DFT results

DD-RSH-CAM run on ordered Ga₀.₇₅Al₀.₂₅P (space group P4̄3m), As incorporated on the Ga sublattice, alloy with an ordered atomic arrangement finished: distance from the As atom to its nearest neighbour, P (charge +2) = 2.34 Å, displacement of the As atom from the lattice site (charge +2) = 0.01 Å, distance from the As atom to its nearest neighbour, P (charge +1) = 2.41 Å, displacement of the As atom from the lattice site (charge +1) = 0.00 Å, distance from the As atom to its nearest neighbour, P (charge 0) = 2.47 Å, displacement of the As atom from the lattice site (charge 0) = 0.01 Å